Calculated properties

formula  system  functional  remark  Ga 2p core-level shift (CLS) from the mean Ga binding energy in the pristine film [eV]
a-InGaZnO4 at a low density of 5.24 g/cm³  Ga atom (neighbours O at 1.80, 1.83, 1.87 and 1.87 Å; nearest metal Zn at 2.84 Å), defect-free, quenched sample 3  r2SCAN ΔSCF  not checked against measurements; a learned potential made the glass  -0.10